the reaction Rh(EtCp)(CO)2* → Rh(CO)2* + (EtCp)* on Rh(111) precovered with 7.6 CO per nm² (cell cross-section 1.57 nm^2) was studied in harmonic transition-state theory on rev-vdW-DF2 (remark: this method missed its lab check on clean surfaces' barriers; any barrier to entering the layer is left out; only an estimate, as no saddle converged; may be too fast, as any rise to the separated fragments isn't counted), where its base-10 logarithm of the reaction probability per incident gas molecule at 300 °C, if not blocked by the layer equals -4.5.
Within HSE06 on r2SCAN geometries, an O atom (bonded to 3 Ga; 3.09 Å from the defect) at interstitial H (charge +1; as a hydroxyl; nearest metals Ga at 2.5 Å, Ga at 2.5 Å, Zn at 2.9 Å, In at 3.0 Å and In at 3.9 Å) in amorphous multicomponent oxide with In, Ga and Zn cations in a mole ratio of 1:2:1 (remark: such values missed their lab check; a learned potential made the glass) is found to have a NQCC C_Q for ¹⁷O of 4.21 MHz.
Within HISS, N-vacancy defect near the interface of an amorphous Al2O3 film on amorphous Si3N4 (2-coordinated site (all Si) in amorphous Si3N4, 4.1 Å away from interface 2) (remark: one site in one model; the glass itself may hold the carrier; its rebonding leaves an atom further out short of a bond; not converged with the cell's size; the same calculation in HSE06 missed its lab check) is found to have an ε(+3/+1) − E_VBM, a-Si3N4 of 0.77 eV.
An O atom (bonded to 3 Ga; 3.67 Å from the defect) at an O vacancy (charge 0; the missing O was bonded to 2 In and 2 Ga; nearest metals Ga at 1.0 Å, Ga at 2.2 Å, In at 2.2 Å, In at 2.8 Å and Ga at 3.2 Å) in non-crystalline In-Ga oxide of metal composition In:Ga = 1:5 was studied in r2SCAN (remark: not checked against measurements; a learned potential made the glass; with the core hole its sign may differ), where its initial-state O 1s core-level binding energy shift relative to the O average in the defect-free film equals -0.04 eV and its initial-state O 1s core-level binding energy shift relative to the same atom in the defect-free structure equals -0.31 eV.
Within r2SCAN+rVV10, an O atom (in C6H14O3V; bonded to V) of the adsorbed product of the step Si-H* + VO(OiPr)3 → Si-VO(OiPr)2* + iPrOH on Si(100)-(2×1), with one H on each dimer atom (coverage 0.85 per nm²) (remark: the product may have lower forms) is found to have an interatomic distance between bonded O and V atoms of 1.59 angstrom and a height h above the top non-H atom of the adsorbate-free slab of 2.8 angstrom.
Within binary-encounter-Bethe (BEB) theory on Hartree-Fock orbitals with an ωB97M-V threshold, gaseous PdI2 (name: palladium diiodide) (remark: not checked against measurements) is found to have a σ_ion (total, electron impact, 10 eV) of 0.427 Å².
A B atom occupying a Si lattice site neighboring a Si vacancy in zinc blende SiGe (F-43m) (atomically ordered alloy, net magnetization 2 μB/cell (q = -1), 1 μB/cell (q = -2)) was studied in r2SCAN (remark: the spin is unsure; the pair isn't bound at some charges), where its mass-weighted displacement ΔQ between charge states -1 and -2 equals 2.98 amu^½ Å and its maximum ionic displacement between the -1 and -2 charge states equals 0.20 angstrom.
Within LAK on r2SCAN geometries, a Zn atom (bonded to 4 O; 3.64 Å from the defect) at an O vacancy (charge +2; the missing O was bonded to 2 In, 1 Ga and 1 Zn; nearest metals In at 2.0 Å, Ga at 2.1 Å, In at 2.6 Å, Zn at 2.8 Å and Zn at 3.2 Å) in amorphous multicomponent oxide with In, Ga and Zn cations in a mole ratio of 3:1:2 (remark: such values missed their lab check; a learned potential made the glass; includes a lasting rearrangement of the glass; the sign means little, as η is near 1) is found to have a ⁶⁷Zn NMR quadrupolar coupling parameter C_Q of 27.4 MHz.
wurtzite ZnO:Na (4.17% of cation sites) with compensating O vacancies (2.08% of O sites) (σ = 0, Zn46Na2O47 SQS (one configuration), homogeneous P reversal, wurtzite → h-BN-like → inverted wurtzite) was studied in r2SCAN (remark: not checked against measurements), where its activation barrier for ferroelectric switching equals 94.1 meV per formula unit, its energy offset of the reversed-polarization state from the starting state, without dopant migration equals 1.0 meV per formula unit and its spontaneous polarization Ps (half the switched charge along c) equals 80.7 μC/cm2.
Within HSEsol, a La atom occupying a Hf lattice site neighboring a P atom occupying a Si lattice site in zircon-type HfSiO4 (charge-state-specific ground-state geometry) (remark: its two charges lie on unlike sites or axes; not checked against measurements) is found to have a (0/-2) thermodynamic transition level above the valence band edge of 6.04 eV, a pressure dependence of the (0/-2) level above EV, d(ET − EV)/dP of 21 meV/GPa and a pressure coefficient of the depth of the (0/-2) charge transition level below the conduction band edge of 2 meV/GPa.
Within LAK on r2SCAN geometries, crystalline silicon (Fd-3m) with 7.7×10²⁰ cm⁻³ of beryllium impurities occupying 1.56% of the lattice sites (neutral dopants in a periodic supercell, undoped r2SCAN lattice parameters, without SOC) (remark: not checked against measurements) is found to have a Fermi level depth below the valence band maximum (undoped host, rigid-band approximation, same hole concentration) of 0.392 eV and a rigid-band density of states at the Fermi level of the undoped host at the same hole concentration of 6.4e+21 per eV per cm³.
Within ωB97M-V//ωB97X-D3(BJ), gaseous TiH(iPr)2 (name: hydridodiisopropyltitanium) (remark: not checked against measurements) is found to have an adiabatic ionization potential of 5.70 eV.